Computed values

* GaAlTe2 (space group P-6m2): DFT (r2SCAN) magnetic moment per atom 0.00 μB per atom
* monoclinic Cu2SiS3: r2SCAN+rVV10 max. AOFM for longitudinal acoustic waves 33.03 10⁻¹⁵ s³/kg, largest Brillouin scattering figure of merit n⁷p²/ρv 556.1 10⁻⁹ m² s/kg, dn_avg/dP 0.80 10⁻³ per GPa, highest photoelastic stress coefficient 35.8 per TPa
* magnesium niobium nitride (Mg2NbN3) (space group P21/c): hybrid DFT (HSE06) computed band gap Eg 2.29 eV
* intermetallic LiMg3Ga3 (space group Cmcm): DFT (r2SCAN) bulk modulus 48 GPa
* yttrium ruthenium oxide (Y5Ru2O12) (space group C2/m): time-dependent r2SCAN position of the main maximum of −Im(1/ε) in TD-DFT 36.8 eV
* intermetallic TiPtZn2(221) surface (space group F-43m): DFT (r2SCAN) E_surf 1.75 J m-2
* magnesium gallium tin nitride (MgGa2SnN4) (space group I-42m), (102)-oriented surface: DFT (r2SCAN) IP 5.06 eV
* RbSm(CO3)2 (space group C2/c): BSE on r2SCAN O K-edge linear dichroism 3.19 Mb, E_CBM − E_peak for the first O K-edge XANES peak (BSE) 2.9 eV
* MnP-type PdSi: isotropic Eliashberg theory in PBEsol isotropic Eliashberg Tc 0.0 K [observed: superconducting temperature 0.93 K (B31)]
* intermetallic Sc3Co2In4 (space group P-6): DFT-PBEsol bulk modulus 94 GPa
* lead tin telluride (Pb4SnTe5) (space group R-3m): r2SCAN+rVV10 lattice contribution to the thermal conductivity at 300 K, maximized over direction (Boltzmann equation, r2SCAN functional) 1.14 W/m·K
* ZnGeAsP (space group I212121): r2SCANh clamped-ion dielectric permittivity ε(∞) 10.75, frequency of the lowest Γ-point optical mode 88 cm^-1, highest Γ-point phonon frequency including LO–TO splitting 380 cm^-1
* rhodium boride (Rh5B2) (space group C2/c): DFT (r2SCAN) cell volume per atom 11.7 Å³/atom
* intermetallic Y4Pd3Al16(110) surface (space group P4/mmm): DFT (r2SCAN) E_surf 1.39 J m-2
* intermetallic MnNi4Al3 (space group R-3m): DFT (r2SCAN) (remark: the magnetic order is undecided) magnetic moment per atom 0.00 μB per atom
* Y3Si6N11 (space group P4bm): HSE06, with r2SCAN's spin-orbit correction computed photodiode Eg 4.31 eV
* tantalum oxide (Ta2O5) (space group Pmmn): DFT (r2SCAN) mean sound velocity (Debye average) 3.12 km/s, highest acoustic velocity v_max over all propagation directions 7.02 km/s, lowest elastic wave velocity along any direction 1.53 km/s, polycrystalline acoustic impedance 47.4 MRayl, minimum lattice thermal conductivity at 300 K (Cahill model) 0.99 W/m·K
* strontium lutetium platinum phosphide (Sr2LuPt7P3) (space group I-4m2), (116)-oriented surface: DFT (r2SCAN) E_vac − EF 4.00 eV
* CdGe2I6 (space group P-31m): hybrid DFT (HSE06) assured hole density-of-states effective mass (HSE06) 0.81 mₑ, in-plane averaged mh* at the HSE06 level 1.031 mₑ
* intermetallic HfCu4Ag (space group F-43m): DFT (r2SCAN) magnetic moment per atom 0.00 μB per atom
* calcium bismuth sulfide (CaBi4S7) (space group C2/m), element: S: BSE on r2SCAN E_CBM − E_peak for the first S K-edge XANES peak (BSE) -0.7 eV, S K-edge linear dichroism 0.44 Mb
* iron rhodium germanide (Fe6RhGe) (space group P4/mmm), (112)-oriented surface: DFT (r2SCAN) E_surf 2.06 J m-2
* Dy2TeS2 (space group Immm): hybrid DFT (HSE06) cell volume per atom 30.1 Å³/atom
* lanthanum gallium telluride (LaGaTe2) (space group Cmcm), (101)-oriented surface: r2SCAN+rVV10 E_vac − EF 3.29 eV
* lanthanum zinc oxide (La2ZnO4) (space group Pnma): r2SCAN+rVV10 E_form -3.09 eV/atom
* intermetallic Er3Pd2CuIn3 (space group P-62m): r2SCAN+rVV10 (remark: 4f levels left out) computed band gap Eg 0.00 eV
* Nb3Mo3AlSn (space group Pmm2), (201) surface: r2SCAN+rVV10 E_surf 2.72 J m-2
* actinium germanide (AcGe2) (space group I41/amd), (105)-oriented surface: DFT (r2SCAN) E_vac − EF 3.47 eV
* Sc3AsTe3 (space group I4132), (100) surface: DFT (r2SCAN) IP 4.95 eV
* GaAlSb2 (space group R3m), (11-20) surface: DFT (r2SCAN) IP 4.88 eV
* La5NiI5 (space group C2/m): hybrid DFT (HSE06) cell volume per atom 34.7 Å³/atom
* AlSiP (space group R3m): DFT (r2SCAN) shear modulus 55 GPa, modulus of elasticity in tension 138 GPa